DFT results

Within rev-vdW-DF2, the reaction TaHCp2(NH)* → TaHCp2* + NH* on N-terminated ε-TaN(10-11) is found to have a breaking Ta-N bond distance at the TS of 2.79 Å, a magnitude of the imaginary vibrational wavenumber at the saddle point, slab kept rigid of 75 cm⁻¹, a net charge on the adsorbate at the saddle point (Bader partitioning) of -1.23 e and a ZPE correction to E$_{a}$,fwd of -0.04 eV.